At the rev-vdW-DF2 level, Se2 Ta1 Te2 W1 (P6̄m2) (uniaxially strained by -1% along [11̄00]) shows a mean atomic volume of 23.5 Å³ per atom.
At the PET-OMAD-S (machine-learned potential) level, In4 N3 P1 (P4̄3m) (remark: without LO-TO splitting) shows a highest optical phonon frequency at Γ of 490 cm⁻¹.
According to WC, SiGe (Pmma) (+1.2% biaxial strain in the (100) plane) has a lowest optical phonon frequency at Γ (imaginary shown as negative) of 92.78 cm⁻¹.
At the PBE level, Fe7 Ni1 (C2/m) shows a magnetic moment of 2.06 μB per atom.
According to PET-OMat-S+D3(BJ) (machine-learned potential), Hg1 S2 Zn1 (P3m1) has an E_form of -0.50 eV per atom.
According to r2SCAN+rVV10, InGaAl2N4 (Ama2) (remark: doubtful: it includes the strain energy of another functional's geometry) has a relative energy vs. I4̄ ordering of 3.093 meV atom⁻¹.
According to MACE-MPA-0 (machine-learned potential), Mo1 V3 W4 Zr2 (Cmm2) has a Voigt–Reuss–Hill shear modulus of 72.33 GPa, an E_VRH of 197.7 GPa, a Voigt-Reuss-Hill Poisson ratio ν_VRH of 0.366, a longitudinal sound speed in the polycrystalline material of 5.395 km/s, a shear sound speed (polycrystalline) of 2.478 km/s and a Debye temperature derived from elastic moduli of 326.9 K.
According to r2SCAN, Cu1 O1 (P4₂/mmc) has a mean density of states in a window of roughly ±0.2 eV centred on EF of 0.540 states/eV per atom and an average Fermi velocity of 3.056 10⁵ m/s.
According to PBE, Mo1 O9 W2 (Cmmm) (uniaxially strained by +1.5% along [010]) has a mean atomic volume of 15.5 Å³ per atom.
According to PBE, As1 Cr1 (P6₃/mmc) has a mean density of states in a window of roughly ±0.2 eV centred on EF of 0.596 states/eV per atom, an average Fermi velocity of 4.207 10⁵ m/s, a spin polarisation in the vicinity of the Fermi level of 26.06 % and a highest spin moment of any atom of 2.539 Bohr magnetons. As measured, As1 Cr1 (MnP type) has an ordered moment of 1.7 μB (for Cr, double-helix order).
At the PBEsol level, Ga1 N4 Sc3 (C2/m) shows a lowest optical phonon frequency at Γ (imaginary shown as negative) of 110.5 cm⁻¹.
At the MACE-MPA-0 (machine-learned potential) level, Al4 Ta1 Ti1 (Imma) (remark: without LO-TO splitting) shows a highest optical phonon frequency at Γ of 341 cm⁻¹.
According to PBE, a nanosheet of Bi2 Mn1 Se2 Te2 has a directional harmonic mean hole mass ⟨1/mh*⟩⁻¹ of 0.263 m0 and a highest spin moment of any atom of 4.306 Bohr magnetons.
At the LDA level, C1 Cr1 N2 Nb2 (Imm2) shows a mean density of states in a window of roughly ±0.2 eV centred on EF of 0.470 states/eV per atom, a spin polarisation in the vicinity of the Fermi level of 4.53 % and a highest spin moment of any atom of 1.640 Bohr magnetons.
At the PBE level, Fe6 Ge6 Sc1 (P6/mmm) (+2.25% shear deformation between [11̄00] and [112̄0]) shows a magnetic moment of 0.83 μB per atom.
According to PBE, Ga13 Mn7 V6 (R3̄m) has a mean atomic volume of 14.1 Å³ per atom.